At the HSE06+D4 level, Al2Ga2As3P (Fmm2, orthorhombic) shows a calculated VBM–CBM gap of 2.00 eV.